| Crystal | Symmetry | Case | experiment | Functional | Result |
|---|---|---|---|---|---|
| alpha-selenious anhydride | - | - | refractive index 1.76 (at 589 nm) | DD-RSH-CAM | onset energy of strong light absorption (abs. coeff. 10/μm) 6.784 eV; reflectivity at 589 nm 9.600 %; refractive index at a wavelength of 589 nm 1.898; 589 nm extinction coefficient 0.000; refractive index at a wavelength of 193 nm 2.478; 193 nm extinction coefficient 0.000 |
| CoFe₅ | Amm2, no. 38 | +0.8% uniaxial strain along [100] | - | r2SCAN meta-GGA | net magnetization 2.41 Bohr magnetons per atom |
| Pb4S3Te | C2/m | - | - | HSE06 hybrid DFT | unit-cell edge length a 14.34 angstrom; lattice parameter b 4.311 angstrom; lattice parameter c 7.460 angstrom; volumetric mass density 7.694 g cm⁻³; mean nearest-neighbour (NN) spacing 3.014 angstrom; conventional unit cell angle β 99.84 deg |
| Fe₇Co | I4/mmm, no. 139 | - | - | PBEsol+DMFT | largest local d moment surviving at long times in the paramagnet 1.819 Bohr magnetons; maximum short-time (τ = 0) d-shell moment 2.358 Bohr magnetons |
| ScTe (scandium monotelluride) | P6₃/mmc, no. 194 | +2% biaxial strain in the (0001) plane | - | HSE06 hybrid DFT | calculated bandgap energy 0.00 eV |
| NaLiCa₂Cl₆ | R3, no. 146 | - | - | PET-OMat-S (machine-learned potential) | V/N 25.5 Å³ per atom |
| In₃Al₄AsBi₆ | R3m, no. 160 | +0.8% uniaxial strain along [0001] | - | HSE06 hybrid DFT | calculated bandgap energy 0.00 eV |
| γ''-NbNi₃ | I4/mmm, no. 139 | +1.5% biaxial strain in the (001) plane | - | r2SCAN meta-GGA | DOS within ~0.2 eV of EF 0.412 states/eV per atom; Fermi velocity averaged over the Fermi surface 4.134 10⁵ m/s; strain energy 4.982 meV/atom; average in-plane stress (tensile positive) 4.457 GPa |
| ScMn₂Al₅ | I4/mmm, no. 139 | - | - | GGA-PBEsol | V/N 14.9 Å³ per atom |
| CaIrO3-type aluminum(III) oxide | Cmcm, no. 63 | - | Al2O3 (phase not stated): band gap 8.8 eV (approximate) | DSH | calculated bandgap energy 8.01 eV |
| Au₃NbSe₃Te | R3m, no. 160 | - | - | vdW-DF | ΔHf -0.21 eV per atom |
| K2NiF4-type dicalcium germanate | - | +1.5% biaxial strain in the (100) plane, other dimensions held | - | r2SCAN meta-GGA | conduction-band effective mass 0.42 m₀ |
| CdAg4As2 | R-3m | - | - | HSE06 hybrid DFT | DOS within ~0.2 eV of EF 0.087 states/eV per atom |
| Hf₂MoTiO₈ | C222, no. 21 | - | - | PET-OMat-S (machine-learned potential) | lowest zone-center optical phonon frequency (negative if imaginary) 97.17 cm-1 |
| La₂CoPtGa₄Al₈ | I4/mmm, no. 139 | - | - | vdW-DF3-opt1 | V/N 18.3 Å³ per atom |
| PbH₃Br | Cmc2₁, no. 36 | at 5 GPa | - | r²SCAN+D3(BJ) | conduction-band effective mass 0.28 m₀ |